AlGaN (Al content 25%)–InAlN (In content 12.5%) heterointerface (substrate: ZnO(0001)) by HSE06 + spin-orbit coupling -> conduction band step from the first layer to the second layer 0.397 eV, calculated energy gap of the first layer 3.445 eV, calculated energy gap of the second layer 4.152 eV